Nb2PtNi [P21/m] / PET-OMat-S (machine-learned potential) (remark: without LO-TO splitting) / highest Γ-point phonon frequency 268 cm⁻¹
Al6Co5Pt [No. 65] / PBEsol (remark: without LO-TO splitting) / highest Γ-point phonon frequency 406 cm⁻¹
Ca3SrPo4 [No. 221] / vdW-DF-C09 (remark: without LO-TO splitting) / highest Γ-point phonon frequency 150 cm⁻¹
Pu [No. 70], (010) in-plane biaxial strain of +1.2% / MACE-MPA-0 (machine-learned potential) (remark: without LO-TO splitting) / highest Γ-point phonon frequency 157 cm⁻¹